[LDA] oxygen-deficient ferroelectric o-phase ZrO2 (Pca2_1), uncompensated, O-site vacancy fraction 1.56%, stress-free, Zr32O63 cell, uniform polarization reversal through the tetragonal structure (remark: not checked against measurements): activation barrier for ferroelectric switching = 38.9 meV per formula unit, energy of the polarization-reversed state with respect to the starting state, for a fixed dopant arrangement = 0.2 meV per formula unit, switched charge density along c divided by two (P_s) = 57.6 μC cm⁻²
[rev-vdW-DF2] elementary step CH4* → CH3* + H* on I-covered Ir(111) with 5.8 preadsorbed I atoms per nm², 1.03 nm² cell (remark: not checked against measurements): reaction energy with each species adsorbed separately = 0.06 eV
[RPBE] Ti at the Σ13 (510)[001] symmetric tilt grain boundary in bcc Mo, one solute atom per 0.76 nm² (remark: the same calculation in r2SCAN missed its lab check): E_seg,min (from a bulk Mo substitutional site, negative if bound) = -0.12 eV
[r²SCAN+rVV10] slab model of the orthorhombic Pca21 HfO2 (111) surface (free-standing, 3 cation layers), polar axis c, with 1 × (OH⁻ added on the positive face and H⁺ added on the negative face) per 45 Å² cell (remark: not checked against measurements): average bond length of OH coordinated to 2 cations on the positively polarized surface = 2.25 Å, average Bader charge q_B of OH bridging 2 cations on the positively polarised face = -0.69 e
[r²SCAN+rVV10 with HSE06 band edges] ZB InP, Co_In defect (remark: a further charge may be stable; this method missed its lab check): lowest value of q among the stable charge states = -1 e
[HSE06] alpha-Al2O3 in R-3c, Os_Al defect, net spin 1 μB at charge -2 and 0 μB at charge -3 (remark: one charge is never the lowest (negative U)): configuration coordinate displacement ΔQ for the -2/-3 transition = 6.90 amu^½ Å, ΔR_max between charge states -2 and -3 = 0.77 Å
[transition-state theory on ωB97M(2)//PBE0-D3(BJ)] gas-phase reaction Sb(OtBu)3 → Sb(OH)(OtBu)2 + Me2C=CH2 (remark: not checked against measurements): log10 k_uni (s⁻¹) in the high-pressure limit at 200 °C = -11.3, log10 k_uni (s⁻¹) in the high-pressure limit at 300 °C = -6.8, log10 k_uni (s⁻¹) in the high-pressure limit at 400 °C = -3.7
[r2SCAN] cubic C in Fd-3m, CTB on (111), under 2% compressive biaxial strain in the plane, repeated every 35 Å (remark: not checked against measurements): computed band gap of the unfaulted crystal = 4.396 eV